1. LaZnGa$_3$ (P2$_1$/m): PBEsol minimum optical phonon frequency ω$_{min}$ at the Γ point (imaginary modes negative) 54.57 cm^-1
2. delta-Pd2Al3 (P-3m1), Cu substituting for Al (11-fold site), 11.1% Cu: HSE06 near-Fermi-level density of states (DOS, window half-width ≈ 0.4 eV) 0.260 states/eV per atom
3. HfCoSi (Pnma), (001) surface, 14.0 Å film: HISS near-Fermi-level density of states (DOS, window half-width ≈ 0.2 eV) 0.478 states/eV per atom
4. Rh$_3$Al (I4/mmm): r²SCAN+rVV10 near-Fermi-level density of states (DOS, window half-width ≈ 0.4 eV) 0.805 states/eV per atom
5. SrScAgTe3 (P21/m), (001) surface, 9.5 Å film: HISS+SOC IP 5.6 eV
6. SrCuIn$_3$ (I4mm), La$_{Sr}$ defect, 1 in 5: r²SCAN substitution energy E$_{sub}$ -0.5 eV
7. corundum-type dititanium trioxide (R-3c), Pb$_{Ti}$ defect, 1 in 16: r²SCAN+SOC (remark: doubtful: the average over energy may be far from the value at the Fermi level itself, and can even change the other way) near-Fermi-level density of states (DOS, window half-width ≈ 0.4 eV) 0.467 states/eV per atom
8. silver lanthanum double tungstate (LaAgW$_2$O$_8$) (I-4): LDA electron effective mass 1.21 m_e
9. Ta$_3$Mo (Fm-3m), (110) surface, 4.6 Å film: EAM (force field) γ$_{surf}$ 2.1 J m⁻²
10. Y$_2$PbTe$_4$ (C2/m), (001) surface, 6.8 Å film: BEEF-vdW CBM depth below vacuum 5.2 eV
11. SrCuMnGe$_2$ (I-4m2): HISS net magnetic moment μ 0.8 Bohr magnetons per atom
12. Co$_4$PdNi (P3m1): r²SCAN (remark: without LO-TO splitting) highest-frequency Γ mode without LO–TO splitting 299 cm^-1
13. Ga$_2$Al$_6$N$_4$Sb$_3$As (Cm): PBEsol avg. distance from Sb to its 5 NNs 2.790 Å, avg. distance from As to its 5 NNs 2.687 Å
14. CrRu$_3$ (P6$_3$/mmc), (10-10) surface, 11.5 Å film: HSE06 (remark: doubtful: it includes the strain energy of another functional's geometry) γ$_{surf}$ 2.7 J m⁻²
15. gold (Au) (C2/m): PBEsol calculated electronic band gap 0.0 eV [experimental value: Au (Fm-3m): band gap 0 eV (a metal, no gap)]
16. Ta2Nb (P-3m1), (10-10) surface, 16.1 Å film: HSE06 electron work function 3.8 eV
17. Ag$_2$FeSnS$_4$ (Pmn2$_1$): TM (remark: not the ground state) maximum atom-resolved spin moment 3.172 μB
18. LaSeO3F (P-1), (010) surface, 13.4 Å film: HSEsol calculated lowest direct band-gap energy E$_{dir}$ 5.672 eV
19. ordered GeS$_{0.5}$Se$_{0.5}$ (Pmc2$_1$), two-dimensional structure, 2 layers: LDA cleavage energy E$_{cl}$ 0.5 J m⁻²
20. rutile tin(IV) oxide (P4$_2$/mnm), Co$_{Sn}$ defect, 1 in 8: PBEsol+U total spin magnetic moment of the cell 3 μB, maximum atom-resolved spin moment 2.412 μB
21. KTl4Br5 (Immm): HSE06 calculated maximum gap around the Fermi energy 3.237 eV, calculated energy of the lowest unoccupied state relative to the highest occupied state 3.237 eV
22. MgGa$_2$, thin (0001)-oriented layer, about 10 Å thick, with In for the outermost Ga: TASK (remark: doubtful) near-Fermi-level density of states (DOS, window half-width ≈ 0.2 eV) 0.291 states/eV per atom
23. TaW$_3$ (P4/mmm), Nb$_{W}$ defect (next to 8 W), 1 in 24: PBEsol substitution energy E$_{sub}$ 0.0 eV
24. YPt4Ga2Al (R-3m), Pd substituting for Pt (4-fold site), 1 in 16: mBEEF (remark: doubtful: it includes the strain energy of another functional's geometry) substitution energy E$_{sub}$ 0.4 eV
25. Rh$_2$PdZn$_3$ (P4/mmm), (110) surface, 8.4 Å film: r²SCAN average nearest-neighbor distance 2.563 Å, vertical distance between the film's topmost and bottommost nuclei 6.488 Å, min. internuclear distance 2.534 Å
26. Cs$_3$Cl$_2$Br (P-3m1), (11-20) surface, 12.4 Å film: SCAN IP 5.5 eV
27. Au$_4$Cu$_2$Zn$_3$ (C2/m): r²SCAN θ$_D$ from the mean sound velocity 193.5 K
28. Li$_2$TlI$_3$ (P-4m2), Hg$_{Tl}$ defect, 1 in 4: optB86b-vdW (remark: doubtful) total spin magnetic moment of the cell 0.332 μB, maximum atom-resolved spin moment 0.070 μB
29. IrO2 (Pa-3), Se substituting for Ir, 1 in 16: PBEsol near-Fermi-level density of states (DOS, window half-width ≈ 0.4 eV) 0.567 states/eV per atom
30. UO3 (P212121), (100) surface, 13.0 Å film: HSE06 calculated electronic band gap 3.7 eV [experimental value: bulk UO3 (phase not stated): band gap 2.3 eV]
31. germanium(IV) oxide (GeO$_2$) (I4/m), vanadium substitutional on germanium, 25% V: HSE06 (remark: doubtful) calculated maximum gap around the Fermi energy 1.770 eV [experimental value: undoped GeO2 (rutile, P42/mnm): band gap 4.68 eV]
32. ordered W$_{0.5}$Mo$_{0.5}$S$_{0.5}$Se$_{1.5}$ (P2$_1$/m), two-dimensional structure, 2 layers: r²SCAN+D3(BJ)-ATM IP 5.1 eV